DFT results

We ran GFN1-xTB (tight binding) on orthorhombic Al3AsGa2P4 (space group Imm2) (biaxial ε∥ = +1.2%, (010) plane) and found that its energy relative to the unstrained cell is 2.585 meV/atom and its mean in-plane stress, positive in tension is 1.551 GPa.
We ran PBEsol on orthorhombic ordered Sc0.5Al0.5N (space group Pmc2_1) (+1.5% [010] uniaxial strain, lateral dimensions fixed) and found that its energy relative to the unstrained cell is 2.340 meV/atom and its uniaxial stress, positive in tension is 4.472 GPa.
We ran SevenNet-0 (machine-learned potential) on tetragonal CdI4Li2 (space group P-42m) (biaxial ε∥ = +2.4%, (001) plane) and found that its energy relative to the unstrained cell is 1.198 meV/atom and its mean in-plane stress, positive in tension is 0.220 GPa.
We ran LDA on rhombohedral ordered InAs0.75Sb0.25 (space group R3m) (biaxial ε∥ = -1.5%, (0001) plane) and found that its energy relative to the unstrained cell is 4.717 meV/atom and its mean in-plane stress, positive in tension is -1.772 GPa.
When tetragonal As2BiGa4P (space group I-4) (biaxial ε∥ = +1.6%, (110) plane) is calculated with AM05, the energy relative to the unstrained cell is 4.950 meV/atom and the mean in-plane stress, positive in tension is 1.979 GPa.
We ran TM on zinc-blende AlAs (biaxial ε∥ = +1.5%, (110) plane) and found that its energy relative to the unstrained cell is 4.846 meV/atom and its mean in-plane stress, positive in tension is 2.271 GPa.
We ran r²SCAN on two-layer pseudowollastonite (CaO3Si) (+2.4% [001] uniaxial strain, lateral dimensions fixed) and found that its energy relative to the unstrained cell is 3.972 meV/atom and its uniaxial stress, positive in tension is 3.945 GPa.
When monoclinic CdPbSn2Te4 (space group P2/m) (-2.4% [001] uniaxial strain, lateral dimensions fixed) is calculated with HSE06, the energy relative to the unstrained cell is 4.469 meV/atom and the uniaxial stress, positive in tension is -1.889 GPa.
We ran PET-OMAD-S+D3(BJ) (machine-learned potential) on orthorhombic Au2S4SiZn (space group Pmn2_1) (-3.6% biaxial strain parallel to (001), zero out-of-plane strain) and found that its energy relative to the unstrained cell is 26.24 meV/atom and its mean in-plane stress, positive in tension is -6.743 GPa.
We ran TM on Pd2In3 (space group P-3m1) (-0.8% biaxial strain in the (0001) plane) (remark: doubtful: the k-mesh, or the interpolation on it, may be too coarse) and found that its energy relative to the unstrained cell is 1.469 meV/atom and its mean in-plane stress, positive in tension is -1.618 GPa.
We ran rigid-ion Morse (force field) on orthorhombic ordered Mg0.75Zn0.25O (space group Pmm2) (biaxial ε∥ = +3%, (001) plane) and found that its energy relative to the unstrained cell is 8.330 meV/atom and its mean in-plane stress, positive in tension is 3.819 GPa.
We ran PBEsol on orthorhombic BaS3 (space group Aea2) (under uniaxial strain of +1.2% in the [010] direction) and found that its energy relative to the unstrained cell is 0.370 meV/atom and its uniaxial stress, positive in tension is 0.378 GPa.